CHGNet 0.3.0+D3(BJ) (machine-learned potential) gives Sn2S3Se [C2/m] (+1% biaxial strain in the (001) plane) a ΔE vs. the undeformed cell of 0.637 meV atom⁻¹ and an average in-plane stress (tensile positive) of 0.419 GPa.

r2SCAN meta-GGA gives InMnPt6 [P4/mmm] (+1.8% shear strain between [110] and [001]) a theoretical energy band gap of 0.00 eV.